Simulation summary

Calculations on Ni$_{3}$PdCo (Cm) with r²SCAN yield a computed VBM–CBM gap of 0.00 eV.